Computed values

Calculations on Pd₆TiHf₂Zr₃ [Cmmm] with HSE06 yield a mean atomic volume of 18.1 Å^3/atom.
In experiments on KAs2 (phase not stated), the formation enthalpy is -127.2 kJ/mol (298 K). With r²SCAN, we obtain for KAs₂ [C2/m] a formation energy of -0.46 eV atom⁻¹.
With GGA-PBEsol, we obtain for a neutral Zn-on-Mg antisite in ZnMgS₂ [Pna2₁] (32-atom cell, from the pure elements) a ΔEf of 1.23 eV.
With r²SCAN+D3(BJ)-ATM, we obtain for ScCu2Si [Cmcm] (remark: doubtful: it includes the strain energy of another functional's geometry) a formation energy of -0.49 eV atom⁻¹.
With GGA-PBEsol, we obtain for La2NiPtO6 [C2/m] (remark: not the ground state) a theoretical widest gap in the density of states around EF of 0.459 eV and a theoretical ε(lowest unoccupied) − ε(highest occupied) of 0.459 eV.
Calculations on a neutral vacant Ge site in Co₇Ti₄Ge₆ [Im3̄m] (34-atom cell) with HISS yield an average DOS within approximately ±0.4 eV of the Fermi level of 0.245 states/eV per atom.
With SCAN+rVV10, we obtain for Hf₂PSe [R3m] a formation energy of -1.25 eV atom⁻¹.
Calculations on a neutral I interstitial in hafnium triiodide (HfI₃) [P3̄1m] (24-atom cell, I-rich) with r²SCAN+D3(BJ) yield a ΔEf of 0.69 eV.
Calculations on In₄Sr₃BaP₄ [I4mm] with GGA-PBEsol yield a speed of sound (longitudinal, polycrystalline) of 3.831 km s⁻¹, a speed of sound (shear waves, polycrystal) of 2.225 km s⁻¹ and a θD from elastic constants of 239.9 K.
With HSE06, we obtain for a neutral B-on-Al antisite in AlBN₂ [R3m] (52-atom cell, from the pure elements) a ΔEf of -0.01 eV.
Calculations on Sc6Zn5Si [Cmmm] with HISS yield a mean atomic volume of 18.4 Å^3/atom.
Calculations on the (110) surface of Sc4TiSb5 [I4/mmm] (11.5 Å film) with WC yield an average DOS within approximately ±0.2 eV of the Fermi level of 0.397 states/eV per atom.